First-principles data

We ran r2SCAN on CrGa<sub>2</sub>Sb<sub>2</sub>(0 1 0) (space group Ibam) (5.8-Å-thick slab) (remark: doubtful) and found that its degree of spin polarisation around E<sub>F</sub> is -57.19 %.
When a cobalt atom occupying a palladium lattice site (Co<sub>Pd</sub>) in RuPt<sub>6</sub>Pd (space group P4/mmm) (1 of 4 replaced) is calculated with HSE06, the degree of spin polarisation around E<sub>F</sub> is -8.25 % and the maximum spin magnetic moment on a single atom is 2.588 Bohr magnetons.
We ran PBEsol on a (010) film of IrCo (about 8 Å thick ({0001} on the underlying hexagonal axes), with Ru for the outermost Co) and found that its degree of spin polarisation around E<sub>F</sub> is -1.66 %.
We ran PBEsol on ErZn<sub>2</sub>(1 1 0) (space group Imma) (3.7-Å-thick slab) and found that its degree of spin polarisation around E<sub>F</sub> is -79.23 % and its maximum spin magnetic moment on a single atom is 2.330 Bohr magnetons.
We ran PBEsol on a lanthanum atom occupying a uranium lattice site (La<sub>U</sub>) in URuSi (space group Pnma) (1 of 8 replaced) and found that its degree of spin polarisation around E<sub>F</sub> is 16.95 %, its net spin magnetic moment per cell is 5.834 Bohr magnetons and its maximum spin magnetic moment on a single atom is 1.231 Bohr magnetons.
When KMnTe<sub>2</sub>(1 0 0) (space group I-4m2) (6.4-Å-thick slab) is calculated with PBEsol (remark: doubtful), the degree of spin polarisation around E<sub>F</sub> is 65.75 %.
When HfMnIrRh(1 1 0) (space group F-43m) (6.6-Å-thick slab) is calculated with LDA (remark: doubtful), the degree of spin polarisation around E<sub>F</sub> is 24.46 %.
We ran HSE06 on Sc5Co4Ga (space group P4/mmm) (remark: doubtful) and found that its degree of spin polarisation around E<sub>F</sub> is 1.32 %.
When a vanadium atom occupying a titanium lattice site in Ti<sub>2</sub>In (space group I4/mmm) (1 of 18 replaced) is calculated with HSE06, the degree of spin polarisation around E<sub>F</sub> is 8.85 %, the net spin magnetic moment per cell is 2.357 Bohr magnetons and the maximum spin magnetic moment on a single atom is 2.483 Bohr magnetons.
We ran AM05+U on NiAl<sub>2</sub>O<sub>4</sub> (space group I4<sub>1</sub>/amd) and found that its degree of spin polarisation around E<sub>F</sub> is -100 % and its maximum spin magnetic moment on a single atom is 1.674 Bohr magnetons.
When Mg<sub>13</sub>Mn(0 1 0) (space group C2/m) (8.7-Å-thick slab) is calculated with r2SCAN (remark: not the ground state; doubtful), the degree of spin polarisation around E<sub>F</sub> is -2.61 %.
When an iridium atom occupying a palladium lattice site (Ir<sub>Pd</sub>) in ErPdSb (space group F-43m) (1 of 8 replaced) is calculated with r2SCAN, the degree of spin polarisation around E<sub>F</sub> is -85.30 %, the net spin magnetic moment per cell is 23.95 Bohr magnetons and the maximum spin magnetic moment on a single atom is 2.964 Bohr magnetons.
We ran PBEsol on a neutral vacant thulium site (Va_{Tm}) in TmNi4In (space group F-43m) (24-atom supercell) and found that its degree of spin polarisation around E<sub>F</sub> is -50.06 % and its maximum spin magnetic moment on a single atom is 1.484 Bohr magnetons.
We ran PBEsol on a tellurium atom occupying a selenium lattice site (Te<sub>Se</sub>) (site 3 of 4) in Nb<sub>2</sub>WReSe<sub>8</sub> (space group Pmm2) (1 of 16 replaced) and found that its degree of spin polarisation around E<sub>F</sub> is 1.58 %.
We ran r2SCAN+rVV10 on a neutral Cr vacancy in MnCr2TeO8 (space group Cmmm) (24-atom cell) (remark: not the ground state; doubtful: the average over energy may be far from the value at the Fermi level itself, and can even change the other way) and found that its degree of spin polarisation around E<sub>F</sub> is 95.73 %.
When YScCr<sub>2</sub>O<sub>8</sub>(1 0 0) (space group I-4m2) (10.4-Å-thick slab) is calculated with HSE06, the degree of spin polarisation around E<sub>F</sub> is 100 % and the maximum spin magnetic moment on a single atom is 1.573 Bohr magnetons.